DFT results

A nanosheet of CoC4N2H4Cl2 was studied in HSEsol, where its IP equals 6.47 eV.

Within DFT-HSE06, a (100) slab of NiSr2O3Cl (thickness of about 8 Å, with substitution of the outermost Ni by V) is found to have an IP of 4.95 eV.